First-principles data

Formula & Space group & Functional & Result \\
\hline
Ti₃B₂ & P4/mbm, #127 & r²SCAN & average vibrational frequency of the titanium atoms 244 1/cm; average vibrational frequency of the boron atoms 499 1/cm \\
LiMgAlH₆ & P321, #150 & r²SCAN & average vibrational frequency of the lithium atoms 321 1/cm; average vibrational frequency of the magnesium atoms 232 1/cm; average vibrational frequency of the aluminum atoms 302 1/cm; average vibrational frequency of the hydrogen atoms 1083 1/cm \\
delafossite AgInO2 & R-3m & r²SCAN & average vibrational frequency of the silver atoms 105 1/cm; average vibrational frequency of the indium atoms 174 1/cm; average vibrational frequency of the oxygen atoms 435 1/cm \\
Gd3NiAlS7 & P63 & r²SCAN & average vibrational frequency of the gadolinium atoms 101 1/cm; average vibrational frequency of the nickel atoms 151 1/cm; average vibrational frequency of the aluminum atoms 343 1/cm; average vibrational frequency of the sulfur atoms 241 1/cm \\